First-principles data

Compound & Symmetry & Functional & Result \\
\hline
tetragonal SrCaLa$_{2}$Co & P4/mmm, #123 & r2SCAN & average Bader volume per Sr atom 25.7 Å^3; average Bader volume per Ca atom 41.6 Å^3; average Bader volume per La atom 41.0 Å^3; average Bader volume per Co atom 31.9 Å^3 \\
Sr2P4O12·6H2O & P-1 & r2SCAN & average Bader volume per Sr atom 16.9 Å^3; average Bader volume per H atom 1.9 Å^3; average Bader volume per P atom 3.0 Å^3; average Bader volume per O atom 17.0 Å^3 \\
tetragonal LaIrSb & I4$_{1}$md, #109 & r2SCAN+rVV10 & average Bader volume per La atom 21.8 Å^3; average Bader volume per Ir atom 27.0 Å^3; average Bader volume per Sb atom 26.0 Å^3 \\
cubic ZrNiPdSn & F$\bar{4}$3m, #216 & r2SCAN & average Bader volume per Zr atom 13.6 Å^3; average Bader volume per Ni atom 15.2 Å^3; average Bader volume per Pd atom 18.8 Å^3; average Bader volume per Sn atom 19.3 Å^3 \\
tetragonal CrMn$_{2}$AsN & I$\bar{4}$2m, #121 & r2SCAN & average Bader volume per Cr atom 11.1 Å^3; average Bader volume per Mn atom 11.0 Å^3; average Bader volume per As atom 22.8 Å^3; average Bader volume per N atom 10.8 Å^3 \\
trigonal InTiTe$_{2}$ & P$\bar{3}$m1, #164 & r2SCAN+rVV10 & average Bader volume per In atom 28.6 Å^3; average Bader volume per Ti atom 11.7 Å^3; average Bader volume per Te atom 35.5 Å^3 \\
cubic MnRuRhGa & F$\bar{4}$3m, #216 & r2SCAN & average Bader volume per Mn atom 9.8 Å^3; average Bader volume per Ru atom 16.4 Å^3; average Bader volume per Rh atom 16.4 Å^3; average Bader volume per Ga atom 11.1 Å^3 \\
monoclinic C$_{6}$H$_{12}$CaCoO$_{12}$ & C2/c, #15 & r2SCAN+U+rVV10 & average Bader volume per Ca atom 11.5 Å^3; average Bader volume per Co atom 9.2 Å^3; average Bader volume per H atom 3.0 Å^3; average Bader volume per C atom 6.3 Å^3; average Bader volume per O atom 15.8 Å^3 \\